{"compound": "FePtO3", "space_group": "R-3, no. 148", "method": "DFT-r2SCAN", "remark": "not the ground state", "density [g/cm³]": 9.115, "mean distance to the nearest neighbour [Å]": 2.001, "lattice constant a [Å]": 5.219, "lattice constant c [Å]": 13.85, "mean distance from the Fe site to its 6 nearest neighbours [Å]": 2.091}
{"compound": "Hf2NbAlC4", "space_group": "Pmmm, no. 47", "method": "DFT-PBEsol", "density of states within about 0.2 eV of the Fermi level [states/eV per atom]": 0.138, "shear modulus (Hill average) [GPa]": 169.4, "Young's modulus (Hill average) [GPa]": 412.6, "Poisson's ratio (Hill average)": 0.218, "longitudinal speed of sound in a polycrystal [km/s]": 7.006, "transverse speed of sound in a polycrystal [km/s]": 4.208}
{"compound": "B6P2AsSb3", "space_group": "P3m1, no. 156", "system": "ε_biax = -1.6% in the (10-10) plane", "method": "r2SCAN+rVV10", "volume [Å³ per atom]": 15}
{"compound": "Pd2InAl", "space_group": "P4/mmm, no. 123", "method": "DFT-r2SCAN", "remark": "doubtful", "mean Fermi velocity [10⁵ m/s]": 8.591}